crystal, symmetry, system, theory, net μ_spin per cell [Bohr magnetons], largest single-site spin moment (m_max) [Bohr magnetons]
Ta2ScYO8, P2, "neutral V_Ta center (site 2 of 2), periodic cell with 24 atoms", DFT (PBEsol), 5, 1.135